Simulation summary

Within RPBE//r2SCAN+rVV10, the removal of one surface atom as GeCl(g) on Ge(111) surface with each top-layer Ge bonded to one Cl, after 7.2 O/nm² are adsorbed (periodic surface cell, 1.25 nm² in area) (remark: not checked against measurements; a rebuilt layer, which a real surface needn't reach; an upper bound) is found to have a lowest removal energy found among the sites, with any ligands supplied by the surface of 3.16 eV.
Within HSE06 on r2SCAN geometries, an O atom (bonded to 2 In and 2 Zn; 3.20 Å from the defect) at an O vacancy with one H 2.6 Å away (charge -1; as H on metal; the missing O was bonded to 2 In and 2 Zn; the metals nearest to the vacant site are Zn at 1.6 Å, In at 1.9 Å, In at 2.1 Å, Zn at 2.5 Å and Zn at 3.5 Å) in amorphous 2:1:1 indium-gallium-zinc oxide (remark: such values missed their lab check; a learned potential made the glass; metals trap two of the electrons, and in HSE06 such forms are almost never as stable as charge +1) is found to have a ¹⁷O quadrupolar coupling constant C_Q of 1.84 MHz.
the aqueous oxidation of the Si-Si bond of SiF-Si across the dimer of a nine-atom cage cut from Si(100) and capped with H (a cluster model of silicon) by HO2⁻ (3 additional explicit water molecules, 1 M etchant, stepwise oxidation) was studied in LC-ωPBE-D3(BJ)/SMD//B3LYP-D4 (remark: this method missed its lab check; the change with temperature is unreliable; rough, as its top isn't a saddle), where its lg(k/s⁻¹) per bond from Eyring theory at 80 °C and c(etchant) = 1 mol/L equals 7.2.
Within r2SCAN ΔSCF on r2SCAN+rVV10 geometries, a C atom (in a molecule with no bond to the surface; bonded to 3 H and C; one of 2 alike) of intact adsorbed ZnEt2 on α-cristobalite SiO2(101) with 2.4 OSiMe3 and 2.4 OH per nm² (coverage 0.61 per nm²) (remark: its lab check passed, but had no case like this; one of several forms of this termination) is found to have a C 1s binding energy (referenced to the vacuum level of the adsorbate-free surface, calibrated to one measured line) of 288.99 eV.